{"compound": "the reaction C2H4* → CH2CH* + H* on Al-terminated RuAl(100)", "method": "optB88-vdW//rev-vdW-DF2", "remark": "the same calculation in rev-vdW-DF2 missed its lab check", "activation barrier from the adsorbed reactant [eV]": 1.25, "energy of the transition state relative to the gas-phase reactant [eV]": 0.24}
{"compound": "o-phase Hf0.5Zr0.5O2 MIM stack (TiN(111) electrodes, O excess of 5.6 atoms nm⁻²)", "system": "C on O's site (1.4 Å outside the electrode's outer plane that the polarization points away from; nearest its centre are C at 0.0 Å, Ti at 2.1 Å and Ti at 2.1 Å) in a stack", "method": "PBEsol on r2SCAN geometries", "remark": "atoms' shifts narrowly missed their lab check; one small model of the interface; the oxide has a head-to-head domain wall", "initial-state Ti 2p binding-energy shift caused by the defect (one atom 2.1 Å from the defect's centre, the lower in value of 2 sorts there) [eV]": -0.25, "initial-state Ti 2p binding-energy shift caused by the defect (one atom 2.1 Å from the defect's centre, the higher in value of 2 sorts there) [eV]": -0.11, "initial-state Zr 3d binding-energy shift caused by the defect (one atom 2.2 Å from the defect's centre) [eV]": -0.79, "initial-state Ti 2p binding-energy shift caused by the defect (one atom 2.2 Å from the defect's centre) [eV]": -0.09, "initial-state Zr 3d binding-energy shift caused by the defect (one atom 2.8 Å from the defect's centre) [eV]": -0.02, "initial-state O 1s binding-energy shift caused by the defect (one atom 2.9 Å from the defect's centre) [eV]": -0.16}
{"compound": "hydroxylated (0001) slab of hexagonal La2O3 bearing 10.0 OH per square nanometer of surface", "system": "reaction OH* + MeSO3H → O3SMe* + H2O (surface group's replacement), 1.20 nm² cell", "method": "RPBE//r2SCAN+rVV10", "remark": "not checked against measurements; the product isn't quite the equation's", "reaction energy (from the separated reactants to the separated products) [eV]": -0.95, "reaction energy (from the separated reactants to the adsorbed products, before desorption) [eV]": -1.05, "desorption energy of the gaseous product [eV]": 0.10}
{"compound": "GaMe3 adsorbed on Mo(110), with half a layer of O in threefold hollows (2×1)", "system": "coverage 0.89 per nm², intact", "method": "rev-vdW-DF2", "remark": "at best metastable, as a reacted form is lower in r2SCAN+rVV10", "shortest bond from adsorbate C to surface Mo [Å]": 2.42}
{"compound": "Ir–Cl bond scission in IrCl* to give Ir* and Cl* on I-modified Ir(111) (5.8 I adatoms per nm²)", "system": "1.03 nm² cell", "method": "rev-vdW-DF2", "remark": "this method puts whole depositions too far uphill", "reaction energy (each species adsorbed separately) [eV]": -0.30}
{"compound": "CH3CH* → CH2CH* + H* on the Si-terminated tetragonal WSi2(112) surface", "method": "optB88-vdW//rev-vdW-DF2", "remark": "the same calculation in rev-vdW-DF2 missed its lab check; the surface itself rearranges", "activation barrier from the adsorbed reactant [eV]": 1.14}
{"compound": "reaction CuCl* → Cu* + Cl* on Al-terminated θ-CuAl2(001) precovered with 21.9 Cu per nm²", "system": "1.46 nm² cell", "method": "optB88-vdW//rev-vdW-DF2", "remark": "the same calculation in rev-vdW-DF2 missed its lab check on clean surfaces' barriers; the layer has a lower arrangement that the search missed; the surface itself rearranges; the layer rearranges into a lower form than its reference; the layer is metastable; no saddle was found on the path; a reactant or product has no intact minimum", "energy of the proposed path's top relative to the gas-phase reactant [eV]": -3.11}
{"compound": "Cu", "space_group": "Fm-3m", "system": "free-standing 0.76 nm thick (110) film, 6 atomic layers, with 5.5 Cl atoms/nm² adsorbed in an ordered layer on the top face, 300 K, current along [1-10]", "method": "r2SCAN meta-GGA", "remark": "not checked against measurements", "ballistic conductance per width [G₀/nm]": 8.20, "ballistic conductance per cross-sectional area [×10¹⁵ S/m²]": 0.838, "ratio to the bulk's ballistic conductance per area": 0.713, "ratio to the bulk's conductivity (at the same constant relaxation time)": 0.550, "ratio to the clean film's ballistic conductance (along the same crystal direction)": 0.630}